DFT results

* HfGaGe (space group Cmcm, No. 63), (151) surface plane: r²SCAN workfunction 3.97 eV
* AgIn$_{2}$I$_{3}$ (space group Pnma, No. 62), (011) surface plane: r²SCAN specific surface energy 0.11 J m-2